galena (PbS) (space group Fm-3m) by PET-OMat-S (machine-learned potential) → bulk modulus K 49 GPa [measured: bulk modulus 52.8 GPa]
rhombohedral GaAlO3 (space group R-3c) by GGA-PBEsol → bulk modulus K 199 GPa
orthorhombic ordered Sn0.5Si0.5O2 (space group Cmmm) by SevenNet-l3i5 (machine-learned potential) → bulk modulus K 216 GPa
cubic ordered Na0.25Li0.75I (space group Pm-3m) by GGA-PBEsol → bulk modulus K 21 GPa
tetragonal ThMn2Ge2 (space group I4/mmm) by GGA-PBEsol → bulk modulus K 145 GPa
orthorhombic ordered Mg0.2Zn0.8S (space group Imm2) by GGA-PBEsol → bulk modulus K 74 GPa
Sc6YGaN8 (space group P-1) by SevenNet-0 (machine-learned potential) → bulk modulus K 195 GPa
monoclinic KYAl8 (space group C2/m) by DFT-LDA → bulk modulus K 64 GPa
tetragonal ordered Mg0.5Cd0.25Zn0.25O (space group P4mm) by GGA-PBEsol → bulk modulus K 156 GPa
monoclinic In5AlSb6 (space group Cm) by SevenNet-0+D3(BJ) (machine-learned potential) → bulk modulus K 43 GPa
orthorhombic BaSrFe4P3Br3 (space group Amm2) by PET-OMat-S (machine-learned potential) → bulk modulus K 35 GPa
rhombohedral Ti7C3N4 (space group R3m) by MACE-MPA-0 (machine-learned potential) → bulk modulus K 274 GPa